DFT results

1. alpha′-Ga2S3 in Cc, monoclinic, +2.25% shear strain between [001] and [010]: r2SCAN strain-induced change in total energy 0.986 meV atom⁻¹, shearing stress 0.639 GPa
2. Li3MgPt4Zn4 intermetallic in Cm, monoclinic: r2SCAN+SOC ΔHf -0.57 eV atom⁻¹
3. TiAu4 intermetallic in I4/m, tetragonal: HSE12 calculated band gap 0.00 eV
4. Cr3Co7 intermetallic in C2/m, monoclinic: MACE-MPA-0 (machine-learned potential) G_VRH 116.1 GPa, aggregate Young's modulus Y (VRH) 291.9 GPa, Voigt-Reuss-Hill Poisson ratio ν_VRH 0.258, polycrystalline P-wave velocity 6.391 km s⁻¹, transverse elastic wave velocity in the polycrystal 3.653 km s⁻¹, Debye temperature ΘD from the average sound velocity 545.8 K
5. Na2Hg2GeSn in P-6m2, hexagonal: PBEsol+SOC (remark: without LO-TO splitting) top zone-centre optical mode 185 1/cm
6. RuAl3 intermetallic in P63/mmc, hexagonal, -1% biaxial strain in the (11-20) plane: r2SCAN electronic DOS in a window of about ±0.2 eV centered on the Fermi energy 0.249 states/eV per atom, strain-induced change in total energy 3.002 meV atom⁻¹, avg. in-plane stress (+ = tension) -3.142 GPa
7. CuCrCl3Br in P1, triclinic: HSE06 (remark: not the ground state) average volume per atom 29.2 Å³/atom
8. TiVGe2Si2 in F222, orthorhombic: PET-OMat-S (machine-learned potential) ΔHf -0.37 eV atom⁻¹
9. KNaMnCl6 in P312: HSE06 maximum spin magnetic moment on a single atom 3.236 Bohr magnetons
10. AgIn2F7 (silver indium fluoride) in R-3m, rhombohedral, -0.75% uniaxial strain along [0001]: HSE06 a 3.833 Å, length of lattice vector c 31.89 Å, density 5.776 g/cm³, mean NN distance 2.182 Å, shortest Ag–X distance (X in the first shell) 2.521 Å, longest Ag–X distance (X = first-shell neighbor) 2.780 Å
11. FeNi2Ga intermetallic in Fm-3m, cubic, spins parallel: mTASK electronic DOS in a window of about ±0.4 eV centered on the Fermi energy 0.722 states/eV per atom, spin polarization near the Fermi level -50.91 %, maximum spin magnetic moment on a single atom 3.331 Bohr magnetons
12. Cd2HgSe3 in P3m1: Stillinger-Weber (force field) G_VRH 26.62 GPa, aggregate Young's modulus Y (VRH) 68.39 GPa, single-crystal elastic constant C11 91.35 GPa, single-crystal elastic constant C12 35.10 GPa, single-crystal elastic constant C13 32.22 GPa, single-crystal elastic constant C33 94.28 GPa
13. Sn4GeSi3 in Cm, -0.8% biaxial strain in the (001) plane: r2SCAN a 14.04 Å, b lattice parameter 4.225 Å, length of lattice vector c 7.441 Å, density 4.822 g/cm³, mean NN distance 2.494 Å, shortest Si–X distance (X in the first shell) 2.347 Å
14. Sb2SSeTe in C2/m, monoclinic, -3% biaxial strain in the (100) plane, other dimensions held: vdW-DF2 strain-induced change in total energy 17.24 meV atom⁻¹, avg. in-plane stress (+ = tension) -2.984 GPa
15. Ti4Pt2Si3Ge in Amm2: PBEsol+DMFT calculated band gap 0.00 eV
16. LuI3 (lutetium iodide) in P63/m, hexagonal, +5.4% shear strain between [0001] and [11-20]: CHGNet 0.3.0+D3(BJ) (machine-learned potential) strain-induced change in total energy 1.301 meV atom⁻¹, shearing stress 0.158 GPa
17. AgAlGeO4 in I-4, tetragonal, I-4 order with 33% unlike pairs: HSE06 density 4.430 g/cm³, mean NN distance 1.814 Å, a 5.108 Å, length of lattice vector c 23.40 Å
18. NiPd2CuSn4 intermetallic in C2/m, monoclinic: r2SCAN a 12.77 Å, b lattice parameter 4.029 Å, length of lattice vector c 7.036 Å, density 8.885 g/cm³, mean NN distance 2.606 Å, interaxial angle β in the conventional cell 123.2 deg
19. Sr2SnF8 (strontium tin fluoride) in C2/m, monoclinic: HSE06 optical absorption threshold at 10 per micron 8.537 eV, optical reflectance for 589 nm light 2.997 %, RI at 589 nm 1.419, Im(ñ) at 589 nm 0.000, RI at 193 nm 1.509, Im(ñ) at 193 nm 0.000
20. SrMnP in P4/nmm, at 1.5 GPa: MACE-MPA-0 (machine-learned potential) average volume per atom 21.7 Å³/atom
21. TePCl in P3m1, trigonal: rev-vdW-DF2 (remark: without LO-TO splitting) top zone-centre optical mode 343 1/cm
22. ZrTiS6 in P-1: rVV10 harmonic mean of the directional hole effective masses 0.762 m_0
23. C13H10N4O5 in C2, monoclinic, -3% biaxial strain in the (010) plane: rev-vdW-DF2 calculated minimum direct band gap 1.958 eV
24. C6H8O4 in P-1, triclinic: r2SCAN+rVV10 harmonic mean of the directional hole effective masses 3.484 m_0
25. CaYCo2Ga intermetallic in Imm2, orthorhombic: LDA (remark: doubtful: it includes the strain energy of another functional's geometry) ΔHf -0.28 eV atom⁻¹
26. Mg2CdZnS4 in P3m1, +2.4% biaxial strain in the (0001) plane, other dimensions held: PBEsol harmonic mean of the directional hole effective masses 0.614 m_0, strain-induced change in total energy 10.24 meV atom⁻¹, avg. in-plane stress (+ = tension) 3.104 GPa
27. CrFCl2 in Immm, orthorhombic: vdW-DF-C09 magnetic moment per atom 0.75 Bohr magnetons per atom
28. Zr6AlGaP (zirconium aluminum gallium phosphide) in P-6, hexagonal: HSEsol calculated band gap 0.00 eV
29. CsK5P2 (cesium potassium phosphide) in P3m1, trigonal: HSEsol effective mass of electrons 0.19 m_0
30. Hf3Zr2N4 (hafnium zirconium nitride) in C2/m, monoclinic, +2.4% biaxial strain in the (001) plane: vdW-DF2 calculated band gap 0.00 eV
31. Sr2AlNbO6 (strontium aluminum niobium oxide) in P4/mmm, tetragonal, -1% uniaxial strain along [001]: HSE06 calculated band gap 1.86 eV
32. NbRu2Zn in Fm-3m, on the lattice of WRu2Zn: HSE06 calculated band gap 0.00 eV